| formula | space group | case | method | remark | result |
|---|---|---|---|---|---|
| Au2BaS4Sn | I222 | - | HSE06 + SOC | - | Seebeck coefficient along a at zero doping and T = 900 K -481 μV K⁻¹; thermoelectric power of the undoped crystal parallel to the b axis at 900 K 258 μV K⁻¹; Seebeck tensor component Scc at 900 K without doping 1 μV K⁻¹ |
| MnUO4 (manganese monouranate) | Imma | 300 K | r²SCAN+U | - | κph ∥ a 6.5 W/m·K; phonon thermal conductivity along b 8.4 W/m·K; lattice thermal conductivity along [001] 5.3 W/m·K |
| Sr2CuTeO6 (strontium copper tellurate) | I4/m | - | DFT (r2SCAN) | - | cv at 298 K 0.433 J g⁻¹ K⁻¹ |
| MgMoO4Zn | Imma | - | r²SCAN+U | - | minimum zinc–oxygen bond distance d_min 1.97 Å; minimum molybdenum–oxygen bond distance d_min 1.99 Å; minimum magnesium–oxygen bond distance d_min 2.08 Å |
| Ca2BiMnO6 | Cmc21 | at 600 K | r²SCAN+U | - | 100 × F_cubic/F_harmonic at classical thermal displacements 23; percent 4-phonon contribution to τ⁻¹ of heat-carrying phonons 20; percentage of lattice thermal conductivity from wave-like tunnelling 41 |
| CsS4SiSm | P212121 | 300 K | r²SCAN+rVV10 | - | cutoff frequency for 50% of the phonon heat transport in 100 nm grains 42 cm-1; cutoff frequency for 90% of the phonon heat transport in 100 nm grains 155 cm-1 |
| Cd2OS | Cm | holes | HSE06 + SOC | - | S at carrier concentration 1e+18 cm⁻³ and T = 300 K 610 μV K⁻¹; S at carrier concentration 1e+19 cm⁻³ and T = 300 K 412 μV K⁻¹; S at carrier concentration 1e+20 cm⁻³ and T = 300 K 220 μV K⁻¹; S at carrier concentration 1e+21 cm⁻³ and T = 300 K 57 μV K⁻¹ |
| As (arsenic) | Cmce | - | r²SCAN + SOC | The undoped crystal's own electrons and holes change the coefficient by 10 μV/K or more up to 10¹⁹ per cm³ at 300 K, up to 10¹⁹ at 600 K and up to 10²⁰ at 900 K, and the second set's often at heavier doping and lower temperature too. Those values, of which some even have their sign reversed, hang on the gap, and on giving electrons and holes the same relaxation time. r2SCAN usually makes a gap too narrow. HSE06 gives these bands a gap of 0.28 eV | Seebeck coefficient S (undoped, DOS scattering, 300 K) -76 μV K⁻¹; Seebeck coefficient S (undoped, DOS scattering, 600 K) -62 μV K⁻¹; Seebeck coefficient S (undoped, DOS scattering, 900 K) -48 μV K⁻¹ |
| Zn2Si2As3P | C2 | at 600 K | DFT (r2SCAN) | - | 100 × F_cubic/F_harmonic at classical thermal displacements 23; percent 4-phonon contribution to τ⁻¹ of heat-carrying phonons 14; percentage of lattice thermal conductivity from wave-like tunnelling 1 |
| AlGaSe4Zn | I-4 | conduction electrons | HSE06 + SOC | - | S at carrier concentration 1e+18 cm⁻³ and T = 600 K -380 μV K⁻¹; S at carrier concentration 1e+19 cm⁻³ and T = 600 K -195 μV K⁻¹; S at carrier concentration 1e+20 cm⁻³ and T = 600 K -93 μV K⁻¹ |
| AgIn3P2Se2 | P-4m2 | at 300 K | r²SCAN+rVV10 | - | 100 × F_cubic/F_harmonic at classical thermal displacements 20; percent 4-phonon contribution to τ⁻¹ of heat-carrying phonons 35; percentage of lattice thermal conductivity from wave-like tunnelling 6 |
| P2S8Zn3 | P-4n2 | - | DFT (r2SCAN) | - | low-frequency dielectric constant 8 |